Simulation summary

r²SCAN ΔSCF on r²SCAN+rVV10 geometries gives a B atom (bonded to 4 H and B; 2.9 Å above the adsorbate-free surface's top heavy atom) of intact adsorbed B2H6 on pristine β-Si3N4(0001) (coverage 0.67 per nm²) (remark: not checked against measurements; the surface is metastable, as it has a lower form; at best metastable, as a reacted form is lower) a core-level B 1s binding-energy shift (relative to B bonded to 4 H and B in gaseous B2H6) of -0.74 eV, an initial-state part of the B 1s shift (relative to B bonded to 4 H and B in gaseous B2H6) of 0.84 eV and a final-state (screening) part of the B 1s shift (relative to B bonded to 4 H and B in gaseous B2H6) of -1.58 eV.

PBEsol ΔSCF on r²SCAN geometries gives C(N)–C(N) in BN [No. 216] (charge 0, atom: B with 2 N at 1.51 Å and 2 C at 1.63 Å, 1.6 Å from the defect) (remark: such values missed their lab check, which had only other elements; less sure, as charge may have moved towards the hole) a core-level B 1s binding-energy shift (relative to the perfect crystal) of -1.27 eV.

RPBE ΔSCF on r²SCAN+rVV10 geometries predicts that a B atom (in BCl2; bonded to 2 Cl, and to 3 W of the surface) of the adsorbed product of the step BCl3 → BCl2* + Cl* on uncovered (110) face of tungsten (coverage 0.88 per nm²) (remark: not checked against measurements; the product may have lower forms) has a core-level B 1s binding-energy shift (relative to B bonded to 3 Cl in gaseous BCl3, after adding the adsorbate-free surface's work function) of -5.26 eV.

r²SCAN ΔSCF on r²SCAN+rVV10 geometries gives a B atom (in BF2; bonded to 2 F, and to Ge of the surface) of reacted BF3 (split into BF2 (on Ge) and F (on Si)) on bare Si0.5Ge0.5(100), with buckled dimers (p(2×2)) (coverage 0.82 per nm²) (remark: not checked against measurements; one random arrangement of the alloy; other products may be lower; less sure, as electrons probably drifted into a level that the hole pulls down) a core-level B 1s binding-energy shift (relative to B bonded to 3 F in gaseous BF3) of -5.39 eV and a final-state (screening) part of the B 1s shift (relative to B bonded to 3 F in gaseous BF3) of -4.35 eV.

HSE06 ΔSCF on r²SCAN+rVV10 geometries gives a B atom (in B2H6; bonded to 4 H) of reacted B2H6 (rearranged) on bare GaN(10-10) (coverage 1.01 per nm²) (remark: not checked against measurements; other products may be lower) a core-level B 1s binding-energy shift (relative to B bonded to 4 H and B in gaseous B2H6) of -2.78 eV.

r²SCAN ΔSCF on r²SCAN+rVV10 geometries gives a B atom (bonded to 4 H, and to 3 Ru of the surface) of intact adsorbed BH3 on Ru(0001) surface with a monolayer of hydrogen adsorbed at fcc hollow sites (coverage 0.99 per nm²) (remark: not checked against measurements; a bond of the surface opens) a core-level B 1s binding-energy shift (relative to B bonded to 3 H in gaseous BH3, after adding the adsorbate-free surface's work function) of -3.72 eV, an initial-state part of the B 1s shift (relative to B bonded to 3 H in gaseous BH3, after adding the adsorbate-free surface's work function) of 0.99 eV and a final-state (screening) part of the B 1s shift (relative to B bonded to 3 H in gaseous BH3, after adding the adsorbate-free surface's work function) of -4.71 eV.

r²SCAN ΔSCF predicts that As on B's site next to As on B's site in cubic BAs [F-43m] (charge 0, atom: B with 4 As at 2.05 to 2.09 Å, 3.5 Å from the defect) (remark: such values missed their lab check, which had only other elements; one k-point can split like atoms by about 0.3 eV) has a core-level B 1s binding-energy shift (relative to the perfect crystal) of 0.11 eV, an initial-state part of the B 1s shift (relative to the perfect crystal) of 0.16 eV and a final-state (screening) part of the B 1s shift (relative to the perfect crystal) of -0.05 eV.

PBEsol ΔSCF on r²SCAN+rVV10 geometries gives a B atom (in BCl; bonded to Cl, and to 4 Ta of the surface) of reacted BCl3 (split into BCl (on Ta) and 2 × Cl (on Ta)) on uncovered (110) face of tantalum (coverage 0.81 per nm²) (remark: not checked against measurements; other products may be lower) a core-level B 1s binding-energy shift (relative to B bonded to 3 Cl in gaseous BCl3, after adding the adsorbate-free surface's work function) of -6.57 eV.